Computed values

Zr3S2SeTe3 [R3, #146] | rVV10 | formation energy from the elements: -1.21 eV/atom